DFT results

Zr2Ti2PdPt3Si4 in Fmm2 / PET-OMat-S (machine-learned potential) / shear modulus (Hill average): 67.33 GPa / Young's modulus (Hill average): 175.4 GPa / highest zone-centre vibration of the computed cell: 335.9 cm⁻¹ / energy of mixing from ZrTiPt2Si2 and ZrTiPd2Si2 in the P-4m2 structure: 1.861 meV/atom / Poisson's ratio (Hill average): 0.302 / longitudinal speed of sound in a polycrystal: 5.353 km/s
TaFe2In in Fm-3m / HSE06 (remark: without LO-TO splitting) / top optical phonon: 290 cm⁻¹
ZrAuCuAl in F-43m, fixed ZrNiCuAl cell / LDA (remark: doubtful) / mean Fermi velocity: 6.505 10⁵ m/s
RhPd5 in P4/mmm / PET-OMat-S (machine-learned potential) / lowest optical phonon at the zone centre (negative if imaginary): 66.39 cm⁻¹